DFT results

Within r2SCAN+rVV10, the band of the Si-O stretch of OH bonded to Si (2 modes per cell) at the reacting site after the step O-HfI3* + NH3 → O-HfI2(NH2)* + HI (earlier: HfI4 binds at O-H and loses I as HI) on Q³ α-cristobalite SiO2(101) surface (4.9 SiOH nm⁻²) (lateral cell size 1.6 nm²) (remark: the product may have lower forms) is found to have an average bond length for the stretching mode of 1.612 Å and a Cartesian force constant of the bonded pair projected onto the bond axis of 29.0 eV/Å².